First-principles data

Crystal & Space group & Case & Theory & Result \\
\hline
In3Ga2AlSb6 & P3m1 & - & DFT-PBEsol & calculated E$_{LUMO}$ − E$_{HOMO}$ 0.000 eV \\
orthorhombic BaSi2 & Pnma & neutral Si vacancy (site 3 of 3), 24-atom cell & DFT-HSE06 & calculated E$_{LUMO}$ − E$_{HOMO}$ 0.714 eV; total magnetic moment per cell 2 μB; largest atomic spin magnetic moment 0.112 μB \\
Cd2Zn3Se3Te2 & Cm & - & DFT-PBEsol & calculated E$_{LUMO}$ − E$_{HOMO}$ 0.018 eV \\
GeTiO$_{3}$ & - & Li$_{\mathrm{Ge}}$ center in a sheet, 1 out of 6 & HSE03 & calculated E$_{LUMO}$ − E$_{HOMO}$ 1.415 eV; total magnetic moment per cell 1 μB; largest atomic spin magnetic moment 0.341 μB \\